First-principles data

Compound & System & Theory & Remark & Result \\
\hline
restructured a-Si₃N₄ with NH₂ and NH & one impact of a neutral 25 eV H atom, incident along the normal, aimed at a point 0.1 Å from the highest Si atom, on a line that passes 0.60 Å from H 0.7 Å above the top and 0.66 Å from N at the top, slab at 0 K & r2SCAN molecular dynamics & not checked against measurements; one trajectory, not a mean; a learned potential made the glass & number of the slab's bonds left broken 0.00 \\
Br-passivated 2×1 Si(100) surface with each dimer atom capped by a single Br & one impact of a neutral 25 eV Ne atom, 0° incidence, line of flight 0.93 Å from Br located 2.1 Å above the top and 0.70 Å from Si located at the top, surface temperature 0 K & r2SCAN molecular dynamics & not checked against measurements; one trajectory, not a mean & number of the slab's bonds left broken (between the atoms that remain, after relaxing) 2; number of new bonds in the slab (between the atoms that remain, after relaxing) 2 \\
clean Ru(0001) dosed with 15.9 O atoms per nm² & one impact of a neutral 25 eV Ar atom, 0° incidence, line of flight 0.79 Å from O located 1.2 Å above the top and 0.77 Å from Ru located at the top, surface temperature 0 K & r2SCAN molecular dynamics & not checked against measurements; one trajectory, not a mean & number of the slab's bonds left broken 0.00 \\